{"compound": "the reaction Si2Cl6* → 2 SiCl3* on Si-terminated C54-TiSi2(111) precovered with 8.8 Si per nm²", "system": "1.36 nm² cell", "method": "rev-vdW-DF2", "remark": "DFT didn't follow the whole path", "TS bond distance of the cleaving Si–Si bond [Å]": 3.14, "magnitude of the imaginary frequency at the transition state in the rigid-slab approximation [1/cm]": 74, "net atomic Bader charges summed over the adsorbate in the transition state [e]": -0.58, "ZPVE correction to the forward barrier height [eV]": -0.05}
{"compound": "clean Ru(0001)", "system": "band of the C-H stretch of CH bonded to two C and Ru (the lower in wavenumber of 2 such; 4 modes per cell) at the reacting site after the step RuCp2 → Ru(C5H5)* + C5H5*, lateral cell size 1.0 nm²", "method": "r²SCAN+rVV10", "remark": "such values missed their lab check in r2SCAN+rVV10; the product may have lower forms", "harmonic wavenumber of the lowest mode in the band [1/cm]": 3140, "ω_harm (highest mode of the band) [1/cm]": 3165}
{"compound": "alpha-Al2O3", "space_group": "R-3c", "system": "Ca on Al's site next to Ge on Al's site, charge +2, spin 1, about C1 symmetry, nucleus: Ca with 6 O at 2.07 to 2.35 Å, part of the defect, 4.13 Å from the atom with the most spin", "method": "hybrid DFT (HSE06)", "remark": "the isotropic part lacks core polarization", "principal ⁴³Ca hyperfine coupling smallest in magnitude [MHz]": -9.45, "principal ⁴³Ca hyperfine coupling of middle magnitude [MHz]": -12.2, "largest principal ⁴³Ca hyperfine interaction constant by absolute value [MHz]": -15.9}
{"compound": "cluster of 2 Zn atoms on a single layer of 1T-PtSe2", "system": "most stable three-dimensional or standing geometry", "method": "r²SCAN+rVV10", "closest Zn···Zn contact within the cluster [Å]": 2.58, "shortest distance to a surface Se atom [Å]": 2.72, "Bader net charge on the supported cluster (positive = electron-deficient) [e]": 0.43, "net spin magnetization of the cluster by Hirshfeld partitioning [μB]": 0.0, "binding energy of the cluster to the surface, relative to the free cluster in the same frozen geometry (positive if bound) [eV]": 0.62}